Computed values

Task: estimate the PET-OMat-S (machine-learned potential) result for Gd2GeSi (space group Amm2) (-1.6% biaxial strain in the (001) plane).
Answer: energy relative to the unstrained cell 6.239 meV/atom and mean in-plane stress, positive in tension -2.700 GPa

Task: estimate the Tersoff (force field) result for GeSi6 (space group No. 160) ((0001) biaxial strain, ε = +2%).
Answer: energy relative to the unstrained cell 10.33 meV/atom and mean in-plane stress, positive in tension 3.967 GPa

Q: What does PBEsol give for Ni6GeSi5 (space group Pmm2) (-3.6% biaxial strain in the (001) plane, other dimensions held) (remark: doubtful)?
A: The energy relative to the unstrained cell is 41.13 meV/atom.

Q: What does CHGNet 0.3.0 (machine-learned potential) give for ZrMoP (space group P-62m) (-1.6% biaxial strain in the (0001) plane)?
A: The energy relative to the unstrained cell is 4.089 meV/atom and the mean in-plane stress, positive in tension is -2.203 GPa.

Q: What does PBEsol give for 4H-silicon carbide (space group No. 186) ((0001) biaxial strain, ε = +1%)?
A: The energy relative to the unstrained cell is 3.730 meV/atom and the mean in-plane stress, positive in tension is 5.737 GPa.

Task: estimate the PBE result for AlAg (space group No. 187) (ε_[0001] = +0.8%, uniaxial) (remark: doubtful).
Answer: energy relative to the unstrained cell 0.519 meV/atom

Task: estimate the SevenNet-l3i5+D3(BJ) (machine-learned potential) result for AlSb (aluminum antimonide) ((001) biaxial strain, ε = -1.5%).
Answer: energy relative to the unstrained cell 2.003 meV/atom and mean in-plane stress, positive in tension -0.732 GPa

Task: estimate the AM05 result for In3PAsSb (space group No. 44) (under biaxial strain of +1.5% in the (100) plane, other dimensions fixed).
Answer: energy relative to the unstrained cell 4.953 meV/atom and mean in-plane stress, positive in tension 1.702 GPa

Task: estimate the PBE result for Na2Si2O5 (sodium disilicate) (space group No. 37) ((001) biaxial strain, ε = +0.5%).
Answer: energy relative to the unstrained cell 0.207 meV/atom and mean in-plane stress, positive in tension 0.701 GPa

Task: estimate the r2SCAN+D3(BJ) result for β-germanium nitride (space group No. 176) ((0001) biaxial strain, ε = +2%).
Answer: energy relative to the unstrained cell 13.27 meV/atom and mean in-plane stress, positive in tension 8.486 GPa

Task: estimate the LDA result for cubic perovskite strontium titanate (ε_[110] = +1%, uniaxial).
Answer: energy relative to the unstrained cell 1.101 meV/atom and uniaxial stress, positive in tension 3.130 GPa

Task: estimate the MEAM (force field) result for Pd3Co7 (space group No. 156) (ε_[1-100] = -1%, uniaxial).
Answer: energy relative to the unstrained cell 0.879 meV/atom and uniaxial stress, positive in tension -2.290 GPa

Task: estimate the Stillinger-Weber (force field) result for ordered ZnS0.6Se0.4 (space group No. 160) (uniaxial ε_[1-100] = +2.4%, ε_⊥ = 0).
Answer: energy relative to the unstrained cell 4.621 meV/atom and uniaxial stress, positive in tension 2.921 GPa

Task: estimate the Stillinger-Weber (force field) result for ordered Cd0.5Zn0.5S (space group No. 160) (applied [11-20]–[1-100] shear of +3.38%).
Answer: energy relative to the unstrained cell 3.431 meV/atom and shear stress 1.446 GPa

Q: What does PBEsol give for GeSi3 (space group Pmn21) (+1.5% biaxial strain in the (010) plane)?
A: The energy relative to the unstrained cell is 5.516 meV/atom and the mean in-plane stress, positive in tension is 2.854 GPa.

Task: estimate the rigid-ion Morse (force field) result for AlSc3Zn2O8 (space group No. 166) ((0001) biaxial strain, ε = +1%).
Answer: energy relative to the unstrained cell 2.268 meV/atom and mean in-plane stress, positive in tension 3.169 GPa

Q: What does PBE give for ordered Si0.5Ge0.5C7 (space group No. 44) (under biaxial strain of +3% in the (001) plane, other dimensions fixed) (remark: doubtful)?
A: The energy relative to the unstrained cell is 29.20 meV/atom.

Q: What does MEAM (force field) give for Ni7FeMn6 (space group No. 123) ((001) biaxial strain, ε = -4.5%)?
A: The energy relative to the unstrained cell is -0.487 meV/atom and the mean in-plane stress, positive in tension is 6.281 GPa.

Q: What does EAM (force field) give for ordered W0.5Mo0.5 (space group No. 146) ((10-10) biaxial strain, ε = -2.4%)?
A: The energy relative to the unstrained cell is 26.75 meV/atom and the mean in-plane stress, positive in tension is -10.84 GPa.

Q: What does SevenNet-0 (machine-learned potential) give for Pb3SnRu2O9 (space group P4/mmm) (+1.5% biaxial strain in the (110) plane, other dimensions held)?
A: The energy relative to the unstrained cell is 6.372 meV/atom and the mean in-plane stress, positive in tension is 4.969 GPa.

Q: What does PW91 give for hexagonal lithium iodate ((0001) biaxial strain, ε = -1%)?
A: The energy relative to the unstrained cell is 0.954 meV/atom and the mean in-plane stress, positive in tension is -1.184 GPa.

Task: estimate the revPBE result for altaite (lead telluride) (ε_[001] = +1%, uniaxial).
Answer: energy relative to the unstrained cell 1.001 meV/atom and uniaxial stress, positive in tension 0.878 GPa

Task: estimate the PBEsol result for LiAg7O4 (space group C2/m) (+3% biaxial strain in the (100) plane, other dimensions held) (remark: doubtful).
Answer: energy relative to the unstrained cell 14.01 meV/atom

Task: estimate the PW91 result for β-cristobalite silica (space group No. 227) (under biaxial strain of +2% in the (110) plane, other dimensions fixed).
Answer: energy relative to the unstrained cell 13.38 meV/atom and mean in-plane stress, positive in tension 5.830 GPa

Task: estimate the GFN1-xTB (tight binding) result for ordered AgCl0.5Br0.5 (space group No. 166) ((0001) biaxial strain, ε = -3%).
Answer: energy relative to the unstrained cell 2.820 meV/atom and mean in-plane stress, positive in tension -0.614 GPa

Task: estimate the PBEsol result for B-type Sc2O3 (space group C2/m) (+1.5% uniaxial strain along [001]).
Answer: energy relative to the unstrained cell 2.167 meV/atom and uniaxial stress, positive in tension 4.452 GPa

Task: estimate the rigid-ion Morse (force field) result for ordered Sn0.75Ge0.25O2 (space group No. 3) (ε_[010] = +1%, uniaxial).
Answer: energy relative to the unstrained cell 0.916 meV/atom and uniaxial stress, positive in tension 2.616 GPa

Task: estimate the PET-MAD-S 1.6 (machine-learned potential) result for La2Ag4TlCd (space group P4/mmm) (+1.8% shear strain between [001] and [110]).
Answer: energy relative to the unstrained cell 0.350 meV/atom and shear stress 0.231 GPa

Task: estimate the PET-MAD-S 1.6 (machine-learned potential) result for W3Ti5C4 (space group No. 160) ((0001) biaxial strain, ε = -0.5%).
Answer: energy relative to the unstrained cell 0.720 meV/atom and mean in-plane stress, positive in tension -1.840 GPa

Q: What does MACE-MPA-0+D3(BJ) (machine-learned potential) give for ordered In0.25Ga0.75S (space group No. 156) (ε_[1-100] = -1.5%, uniaxial)?
A: The energy relative to the unstrained cell is 1.451 meV/atom and the uniaxial stress, positive in tension is -1.367 GPa.

Task: estimate the PET-OMat-S (machine-learned potential) result for TiCaCl5 (space group No. 15) (ε_[001] = -0.75%, uniaxial).
Answer: energy relative to the unstrained cell 0.240 meV/atom and uniaxial stress, positive in tension -0.401 GPa

Task: estimate the PET-OMat-S (machine-learned potential) result for Ti4Hf3N7 (space group No. 71) (applied [100]–[010] shear of +1.2%).
Answer: energy relative to the unstrained cell 0.554 meV/atom and shear stress 1.432 GPa